We ran transition-state theory on optB88-vdW//r²SCAN+rVV10 on the reaction N-H* + WF6 → N-WF5* + HF at a full inhibitor layer of acetic acid (bound by AcOH + NH2* → C2H3O2* + NH3; 4.3 per nm²) on amorphous Si3N4, surface groups: 4.3 NH2/nm² + 4.3 NH/nm² (1.16 nm² cell, gas at 10 Pa) (remark: not checked against measurements; its edge-sharing tetrahedra may be unusually reactive; one patch of a glass that a learned potential made; the slab has a lower form; with estimated vibrations) and found that its Arrhenius activation energy Ea with the adsorbed state as initial state, T = 400 °C is 1.18 eV, its log10[k(400 °C)/s⁻¹] for the adsorbed precursor state reacting is 2.6, its common logarithm of the rate coefficient for the reverse process (per second) at 400 °C is 2.4, its Arrhenius activation energy of the gaseous product's desorption step, 400 °C is 0.40 eV, its common logarithm of k_des in s⁻¹ for the volatile product at 400 °C is 12.3 and its lg of the reactive collision probability at the surface at 400 °C is -9.8.
When the reaction O-H* + Ru(cymene)(chd) → O-Ru(cymene)(chd·H)* (Ru(cymene)(chd) = (1,3-cyclohexadiene)(p-cymene)ruthenium) at a full inhibitor layer of (dimethylamino)trimethylsilane (bound by SiMe3(NMe2) + H* → SiC3H9* + C2H7N; 0.7 per nm²) on SiOCH model surface of methylated a-SiO2 (2.8 Si-CH3/nm², 1.4 OH/nm²) (1.45 nm² cell, gas at 10 Pa) is calculated with transition-state theory on r²SCAN+rVV10 (remark: not checked against measurements; from a constrained structure, not a true saddle; one patch of a glass that a learned potential made; the slab may have a lower form; with estimated vibrations), the Arrhenius activation energy Ea with the adsorbed state as initial state, T = 250 °C is 1.67 eV, the log10 of the prefactor of the reaction from the adsorbed state in s⁻¹ at 250 °C is 11.9, the log10[k(250 °C)/s⁻¹] for the adsorbed precursor state reacting is -4.2, the common logarithm of the rate coefficient for the reverse process (per second) at 250 °C is 1.2 and the lg(rf / s⁻¹) per site, reverse reaction excluded, T = 250 °C is -12.3.
When the reaction Hf(NMe2)4 → Hf(NMe2)3* + NMe2* (Hf(NMe2)4 = tetrakis(dimethylamido)hafnium) at a full inhibitor layer of 1-hexyne (bound by BuCCH → C6H9* + ½ H2; 6.1 per nm²) on bare Cu(111) (1.48 nm² cell, gas at 10 Pa) is calculated with transition-state theory on optB88-vdW//r²SCAN+rVV10 (remark: not checked against measurements; a surface atom is drawn up, over an unknown barrier; from a constrained structure, not a true saddle; its electronic state is in doubt; with estimated vibrations), the Arrhenius activation energy Ea with the adsorbed state as initial state, T = 250 °C is 3.92 eV, the log10[k(250 °C)/s⁻¹] for the adsorbed precursor state reacting is -27.9 and the lg of the reactive collision probability at the surface at 250 °C is -41.9.
When the reaction N-H* + HfCp2Cl2 → N-Hf(C5H5)2Cl* + HCl (HfCp2Cl2 = dichlorobis(cyclopentadienyl)hafnium) on AlN(0001), with NH2 on three in four of the top Al atoms and NH3 on the rest (1.00 nm² cell, gas at 10 Pa) is calculated with transition-state theory on optB88-vdW//r²SCAN+rVV10 (remark: r2SCAN+rVV10 missed its lab check on sticking probabilities; a higher saddle may lie on the way; an upper limit; the polar slab has an unscreened field), the Arrhenius activation energy Ea with the adsorbed state as initial state, T = 250 °C is 1.65 eV, the log10[k(250 °C)/s⁻¹] for the adsorbed precursor state reacting is -3.5 and the lg of the reactive collision probability at the surface at 250 °C is -14.7.
When the reaction HfCp2Cl2 → C10H9Cl2Hf* + H* (by C-H scission; HfCp2Cl2 = dichlorobis(cyclopentadienyl)hafnium) at a full inhibitor layer of butanethiol (bound by BuSH → C4H9* + S* + ½ H2; 2.7 per nm²) on clean W(110) (1.48 nm² cell, gas at 10 Pa) is calculated with transition-state theory on optB88-vdW//r²SCAN+rVV10 (remark: not checked against measurements; the inhibitors move aside, over an unknown barrier; with estimated vibrations), the Arrhenius activation energy Ea with the adsorbed state as initial state, T = 250 °C is 1.57 eV, the log10[k(250 °C)/s⁻¹] for the adsorbed precursor state reacting is -3.1, the common logarithm of the rate coefficient for the reverse process (per second) at 250 °C is 6.4 and the lg of the reactive collision probability at the surface at 250 °C is -11.8.
We ran transition-state theory on optB88-vdW//r²SCAN+rVV10 on the reaction RuO4 → RuO3* + O* at a full inhibitor layer of HCOOH (bound by HCOOH → CHO2* + ½ H2; 7.6 per nm²), less one molecule per cell, on clean Ru(0001) (1.57 nm² cell, gas at 10 Pa) (remark: not checked against measurements; its electronic state is in doubt; the inhibitors move aside, over an unknown barrier; with estimated vibrations) and found that its Arrhenius activation energy Ea with the adsorbed state as initial state, T = 250 °C is 1.11 eV, its log10[k(250 °C)/s⁻¹] for the adsorbed precursor state reacting is 2.5, its common logarithm of the rate coefficient for the reverse process (per second) at 250 °C is 6.7 and its lg(rf / s⁻¹) per site, reverse reaction excluded, T = 250 °C is 2.5.
We ran transition-state theory on optB88-vdW//r²SCAN+rVV10 on the reaction O-H* + Hf(NMe2)4 → O-Hf(NMe2)3* + HNMe2 (Hf(NMe2)4 = tetrakis(dimethylamido)hafnium) at a full inhibitor layer of acetylacetone (enol) (bound by Hacac + OH* → C5H7O2* + H2O; 2.8 per nm²) on Co native oxide surface model: wurtzite CoO(0001), 5.7 OH/nm², all bridging (1.40 nm² cell, gas at 10 Pa) (remark: not checked against measurements; from a constrained structure, not a true saddle; the true top may be higher; this method nearly closes the oxide's gap; with estimated vibrations) and found that its Arrhenius activation energy Ea with the adsorbed state as initial state, T = 250 °C is 1.49 eV, its log10[k(250 °C)/s⁻¹] for the adsorbed precursor state reacting is -4.4, its common logarithm of the rate coefficient for the reverse process (per second) at 250 °C is 6.7 and its lg of the reactive collision probability at the surface at 250 °C is -15.6.
When the reaction O-H* + Ru(tmm)(CO)3 → O-Ru(CO)3(tmm·H)* (Ru(tmm)(CO)3 = tricarbonyl(trimethylenemethane)ruthenium) at a full inhibitor layer of trimethoxy(propyl)silane (bound by Si(nPr)(OMe)3 + H* → SiC5H13O2* + CH4O; 1.6 per nm²), less one molecule per cell, on amorphous Ta2O5 with 4.7 OH per nm² (1.27 nm² cell, gas at 10 Pa) is calculated with transition-state theory on optB88-vdW//r²SCAN+rVV10 (remark: not checked against measurements; one patch of a glass that a learned potential made; the slab has a lower form; with estimated vibrations), the Arrhenius activation energy Ea with the adsorbed state as initial state, T = 250 °C is 0.98 eV, the log10[k(250 °C)/s⁻¹] for the adsorbed precursor state reacting is 3.4, the common logarithm of the rate coefficient for the reverse process (per second) at 250 °C is 1.0 and the lg(rf / s⁻¹) per site, reverse reaction excluded, T = 250 °C is -3.3.
When the reaction O-H* + HfCl4 → O-HfCl3* + HCl at a full inhibitor layer of (dimethylamino)trimethylsilane (bound by SiMe3(NMe2) + H* → SiC3H9* + C2H7N; 2.7 per nm²) on amorphous MoO3 with 4.1 OH per nm² (a model of molybdenum's native oxide) (1.46 nm² cell, gas at 10 Pa) is calculated with transition-state theory on optB88-vdW//r²SCAN+rVV10 (remark: not checked against measurements; a surface atom is drawn up, over an unknown barrier; from a constrained structure, not a true saddle; one patch of a glass that a learned potential made; the products lie above the transition state; with estimated vibrations), the Arrhenius activation energy Ea with the adsorbed state as initial state, T = 250 °C is 0.55 eV, the log10[k(250 °C)/s⁻¹] for the adsorbed precursor state reacting is 7.8 and the lg of the reactive collision probability at the surface at 250 °C is -2.6.
We ran transition-state theory on optB88-vdW//r²SCAN+rVV10 on the reaction IMe → C5H7N2* + H* (by C-H scission; IMe = 1,3-dimethylimidazol-2-ylidene) on clean Mo(110) (1.12 nm² cell, gas at 10 Pa) (remark: r2SCAN+rVV10 missed its lab check on sticking probabilities) and found that its Arrhenius activation energy Ea with the adsorbed state as initial state, T = 250 °C is 0.84 eV, its log10[k(250 °C)/s⁻¹] for the adsorbed precursor state reacting is 4.6, its common logarithm of the rate coefficient for the reverse process (per second) at 250 °C is 1.5 and its lg of the reactive collision probability at the surface at 250 °C is 0.0.
We ran transition-state theory on r²SCAN+rVV10 on the reaction O-H* + Ru(PhEt)(Et-chd) → O-Ru(PhEt)(Et-chd·H)* (Ru(PhEt)(Et-chd) = (1-ethyl-1,4-cyclohexadiene)(ethylbenzene)ruthenium) on Cu2O(100) with a bridging OH density of 5.6 nm⁻², as a model of the native oxide on Cu (1.43 nm² cell, gas at 10 Pa) (remark: this method missed its lab check on sticking probabilities; a lower path may exist; crowded by its periodic images) and found that its Arrhenius activation energy Ea with the adsorbed state as initial state, T = 250 °C is 1.61 eV, its log10 of the prefactor of the reaction from the adsorbed state in s⁻¹ at 250 °C is 12.6, its log10[k(250 °C)/s⁻¹] for the adsorbed precursor state reacting is -3.0 and its lg(rf / s⁻¹) per site, reverse reaction excluded, T = 250 °C is -6.9.
When the reaction C3H9OSi* + H2O → C3H10OSi + OH* at a full inhibitor layer of (dimethylamino)trimethylsilane (bound by SiMe3(NMe2) + H* → SiC3H9* + C2H7N; 2.7 per nm²) on a-Al2O3 (7.2 OH/nm²) (1.11 nm² cell, gas at 10 Pa) is calculated with transition-state theory on rev-vdW-DF2//r²SCAN+rVV10 (remark: r2SCAN+rVV10 missed its lab check on layers' densities and losses; a higher saddle may lie on the way; one patch of a glass that a learned potential made; other bonds change too; the slab has a lower form), the Arrhenius activation energy Ea with the adsorbed state as initial state, T = 250 °C is 1.13 eV, the log10[k(250 °C)/s⁻¹] for the adsorbed precursor state reacting is 1.7, the common logarithm of the rate coefficient for the reverse process (per second) at 250 °C is 5.5 and the lg of the reactive collision probability at the surface at 250 °C is -8.8.
We ran transition-state theory on HSE06-D3(BJ)//r²SCAN+rVV10 on the reaction O-H* + SiH3Me → O-SiH2Me* + H2 (SiH3Me = methylsilane) on amorphous Si2N2O with 1.7 NH2, 3.4 OH and 3.4 NH per nm² (1.18 nm² cell, gas at 10 Pa) (remark: r2SCAN+rVV10 missed its lab check on sticking probabilities; its edge-sharing tetrahedra may be unusually reactive; one patch of a glass that a learned potential made; the slab has a lower form) and found that its Arrhenius activation energy Ea with the adsorbed state as initial state, T = 250 °C is 1.27 eV, its log10[k(250 °C)/s⁻¹] for the adsorbed precursor state reacting is -0.9, its common logarithm of the rate coefficient for the reverse process (per second) at 250 °C is -7.2 and its lg of the reactive collision probability at the surface at 250 °C is -12.4.
We ran transition-state theory on optB88-vdW//r²SCAN+rVV10 on the reaction O-H* + Ru(tmm)(CO)3 → O-Ru(CO)3(tmm·H)* (Ru(tmm)(CO)3 = tricarbonyl(trimethylenemethane)ruthenium) at a full inhibitor layer of acetylacetone (enol) (bound by Hacac + OH* → C5H7O2* + H2O; 2.0 per nm²) on a-TiO2 (4.1 OH/nm²) (1.46 nm² cell, gas at 10 Pa) (remark: not checked against measurements; from a constrained structure, not a true saddle; one patch of a glass that a learned potential made; with estimated vibrations) and found that its Arrhenius activation energy Ea with the adsorbed state as initial state, T = 250 °C is 1.37 eV, its log10[k(250 °C)/s⁻¹] for the adsorbed precursor state reacting is -0.5, its common logarithm of the rate coefficient for the reverse process (per second) at 250 °C is 4.9 and its lg(rf / s⁻¹) per site, reverse reaction excluded, T = 250 °C is -5.0.
We ran transition-state theory on rev-vdW-DF2//r²SCAN+rVV10 on the reaction HfCp(NMe2)3 → Hf(C5H5)(NMe2)2* + NMe2* (HfCp(NMe2)3 = (cyclopentadienyl)tris(dimethylamido)hafnium) on clean (100)-oriented TiN surface (1.16 nm² cell, gas at 10 Pa) (remark: this method missed its lab check on sticking probabilities; a higher saddle may lie on the way; crowded by its periodic images) and found that its Arrhenius activation energy Ea with the adsorbed state as initial state, T = 250 °C is 0.87 eV, its log10[k(250 °C)/s⁻¹] for the adsorbed precursor state reacting is 4.3, its common logarithm of the rate coefficient for the reverse process (per second) at 250 °C is 2.6 and its lg(rf / s⁻¹) per site, reverse reaction excluded, T = 250 °C is -0.1.
We ran transition-state theory on rev-vdW-DF2//r²SCAN+rVV10 on the reaction MoCl5 → MoCl4* + Cl* at a full inhibitor layer of acetic acid (bound by AcOH → C2H3O2* + ½ H2; 6.8 per nm²) on clean Co(0001) (1.47 nm² cell, gas at 10 Pa) (remark: not checked against measurements; each molecule is taken to wait as the bound ion; from a constrained structure, not a true saddle; the adsorbed precursor is ionized, so this holds only at about one per cell; the inhibitors move aside, over an unknown barrier; with estimated vibrations) and found that its Arrhenius activation energy Ea with the adsorbed state as initial state, T = 400 °C is 1.90 eV, its log10[k(400 °C)/s⁻¹] for the adsorbed precursor state reacting is -2.1 and its lg(rf / s⁻¹) per site, reverse reaction excluded, T = 400 °C is -6.0.
When the reaction HfCl4 → HfCl3* + Cl* at a full inhibitor layer of (dimethylamino)trimethylsilane (bound by SiMe3(NMe2) + H* → SiC3H9* + C2H7N; 3.4 per nm²), less one molecule per cell, on a-InGaZnO4 (6.9 OH/nm²) (1.16 nm² cell, gas at 10 Pa) is calculated with transition-state theory on r²SCAN+rVV10 (remark: not checked against measurements; from a constrained structure, not a true saddle; one patch of a glass that a learned potential made; the slab has a lower form; the top may be a constrained point on the way into the layer; with estimated vibrations), the Arrhenius activation energy Ea with the adsorbed state as initial state, T = 250 °C is 0.09 eV, the log10 of the prefactor of the reaction from the adsorbed state in s⁻¹ at 250 °C is 12.1, the log10[k(250 °C)/s⁻¹] for the adsorbed precursor state reacting is 11.3, the common logarithm of the rate coefficient for the reverse process (per second) at 250 °C is -1.6 and the lg(rf / s⁻¹) per site, reverse reaction excluded, T = 250 °C is 2.7.
When the reaction [C4H9S]* + MoO2Cl2 → Cl* + [C4H9S]MoO2Cl at a full inhibitor layer of butanethiol (bound by BuSH + OH* → C4H9S* + H2O; 3.3 per nm²) on a-HfO2 (6.7 OH/nm²) (1.19 nm² cell, gas at 10 Pa) is calculated with transition-state theory on optB88-vdW//r²SCAN+rVV10 (remark: not checked against measurements; from a constrained structure, not a true saddle; one patch of a glass that a learned potential made; the constraint may raise the top; the products lie above the transition state; with estimated vibrations), the Arrhenius activation energy Ea with the adsorbed state as initial state, T = 400 °C is 0.59 eV, the log10[k(400 °C)/s⁻¹] for the adsorbed precursor state reacting is 8.8 and the lg of the reactive collision probability at the surface at 400 °C is -0.5.
We ran transition-state theory on HSE06-D3(BJ)//r²SCAN+rVV10 on the reaction Si2H6 → SiH2(SiH3)* + H* on bare Si0.5Ge0.5(100), with buckled dimers (p(2×2)) (1.22 nm² cell, gas at 10 Pa) (remark: r2SCAN+rVV10 missed its lab check on sticking probabilities; a lower path may exist; one random arrangement of the alloy) and found that its Arrhenius activation energy Ea with the adsorbed state as initial state, T = 250 °C is 0.26 eV, its log10[k(250 °C)/s⁻¹] for the adsorbed precursor state reacting is 8.7, its common logarithm of the rate coefficient for the reverse process (per second) at 250 °C is -2.1 and its lg(rf / s⁻¹) per site, reverse reaction excluded, T = 250 °C is 4.1.